{"compound": "gaseous TiCl3(hmds)", "system": "name: (bis(trimethylsilyl)amido)trichlorotitanium", "method": "ωB97M-V//ωB97X-D3(BJ)", "N 2p share of the orbital emptied by vertical ionization [%]": 50, "C 2p share of the orbital emptied by vertical ionization [%]": 24, "Cl 3p share of the orbital emptied by vertical ionization [%]": 10, "Ti 3d share of the orbital emptied by vertical ionization [%]": 7, "root-mean-square radius of the orbital emptied by vertical ionization [Å]": 2.2}
{"compound": "gaseous Sc(NH2)(OiPr)2", "system": "name: amidodiisopropoxoscandium", "method": "ωB97M-V//ωB97X-D3(BJ)", "N 2p share of the orbital emptied by vertical ionization [%]": 88, "Sc 3d share of the orbital emptied by vertical ionization [%]": 9, "root-mean-square radius of the orbital emptied by vertical ionization [Å]": 1.2}